Computed values

Calculations on the O-transfer step from adsorbed MoOCl4 to the Mo(321) surface, MoOCl4* → MoCl4* + O* with rev-vdW-DF2 (remark: this method puts whole depositions too far uphill) yield a reaction energy E_rxn, non-interacting separate adsorbates of -0.59 eV.